Computed values

a-InGaZnO4 model prepared by cooling at 270 K/ps, O atom (bonded to 3 In and 1 Ga; 2.97 Å from the defect) at an O vacancy (charge 0; the missing O was bonded to 2 In, 1 Ga and 1 Zn; nearest metals Ga at 1.6 Å, In at 1.9 Å, Zn at 2.0 Å, In at 2.3 Å and In at 3.6 Å) by r²SCAN (remark: such values missed their lab check; a learned potential made the glass) -> ¹⁷O quadrupolar coupling constant C_Q 2.13 MHz, EFG asymmetry parameter η 0.75